First-principles data

MgBe$_{3}$Te$_{4}$ in I-42m, #121 was studied in r²SCAN+rVV10, where its calculated smallest valence-to-conduction band separation at the same k-point equals 2.36 eV.
Within r2SCAN, Cd$_{2}$Zn$_{3}$In$_{2}$Ga$_{3}$As$_{5}$S$_{5}$ in Pmm2, #25 is found to have a net magnetization of 0.00 μ_B/atom.
BAsO$_{3}$ in P2$_{1}$3, #198 was studied in HSE06, where its calculated bandgap energy equals 6.38 eV.
In2SiTe in I-42d (temperature: 600, bands: hse06, carriers: holes, doping: 19) was studied in strained cells' stresses (r²SCAN), where its P-wave modulus (AMSET input) equals 76 GPa.
Within Boltzmann equation in r²SCAN, LiMgAlO$_{3}$ in Imm2, #44 (temperature: 300) is found to have an orientation-averaged phonon thermal conductivity at room temperature from r²SCAN Boltzmann transport calculations of 23.04 W m⁻¹ K⁻¹, a lowest directional κ$_{L}$ at room temperature (r2SCAN) of 16.6 W m⁻¹ K⁻¹, a max/min LTC anisotropy at room temperature (DFT-r2SCAN + BTE) of 1.74, a mean relative spectral width of the phonon modes at room temperature from Boltzmann transport theory at the r²SCAN level of 1.23 % and a Wigner coherence term as a fraction of the total lattice thermal conductivity at room temperature (r2SCAN, Boltzmann transport) of 1.97 %.
Within r²SCAN+rVV10, RbTlCdSe$_{3}$ in Cc, #9 is found to have a net magnetization of 0.00 μ_B/atom.
RhSi$_{2}$ in Fm-3m, #225 (start: r²SCAN) was studied in G0W0 from r²SCAN, where its τ$_{e}$ at 2 eV (G₀W₀) equals 16.1 fs, its G₀W₀ IMFP for 2 eV electrons equals 9.8 nm, its G0W0 hole lifetime at 2 eV equals 7.8 fs, its G0W0 hole inelastic mean free path at 2 eV equals 4.5 nm and its G₀W₀ IMFP for 5 eV electrons equals 2.2 nm.
Within r²SCAN+U, Bi$_{2}$NiO$_{4}$ in P4/ncc, #130 (temperature: 300) is found to have a r²SCAN+U Boltzmann transport lattice thermal conductivity κ$_{lat}$ along [001] at room temperature of 6.43 W m⁻¹ K⁻¹.